According to r2SCAN+U, SrFeO4 (strontium ferrate(VI)) (I4_1/a) has a mean atomic volume of 13.8 Å^3/atom.

According to r2SCAN, Te8S (C2) has a mean atomic volume of 35.1 Å^3/atom.

According to r2SCAN, Sn2SbTe (R-3m) has a mean atomic volume of 30.3 Å^3/atom.

At the r2SCAN level, Cu2GaBS4 (Pna2_1) shows a mean atomic volume of 16.2 Å^3/atom.

According to r2SCAN+rVV10, MgSn4Se5 (I4/m) has a mean atomic volume of 26.0 Å^3/atom.

According to r2SCAN, BaPd3Sb5 (P6/mmm) has a mean atomic volume of 26.6 Å^3/atom.

At the r2SCAN level, Pt3Ga2Al4 (P-3m1) shows a mean atomic volume of 17.2 Å^3/atom.

At the PBEsol level, Ti3O4F (Cmcm) shows a mean atomic volume of 11.8 Å^3/atom.

At the r2SCAN level, CoSc6AlO12 (R-3) shows a mean atomic volume of 11.0 Å^3/atom.

At the HSE06 level, ZnSi36C36 (P-3m1) shows a mean atomic volume of 10.4 Å^3/atom.

According to r2SCAN, CsPbSb (P3m1) has a mean atomic volume of 43.5 Å^3/atom.

At the r2SCAN+rVV10 level, K2NaAlH6 (Fm-3m) shows a mean atomic volume of 12.8 Å^3/atom.

According to r2SCAN, Na4Tl4Al6Si6O24BrF (P23) has a mean atomic volume of 16.5 Å^3/atom.

According to r2SCAN, Mg3W2Mo3N10 (P6_3/mmc) has a mean atomic volume of 9.6 Å^3/atom.

According to r2SCAN, Sc2TcH6 (Fm-3m) has a mean atomic volume of 8.4 Å^3/atom.

According to r2SCAN, VGe2 (vanadium digermanide) (I4/mmm) has a mean atomic volume of 14.5 Å^3/atom.